DFT results

When Nb on Zn's site in zinc-blende ZnSe (space group F-43m) is calculated with DD-RSH-CAM, the distance between Nb and its nearest neighbor Se in the +3 charge state is 2.40 Å, the magnitude of the Nb displacement from its lattice site for defect charge +3 is 0.07 Å, the distance between Nb and its nearest neighbor Se in the +2 charge state is 2.46 Å, the magnitude of the Nb displacement from its lattice site for defect charge +2 is 0.07 Å, the distance between Nb and its nearest neighbor Se in the +1 charge state is 2.53 Å and the magnitude of the Nb displacement from its lattice site for defect charge +1 is 0.06 Å.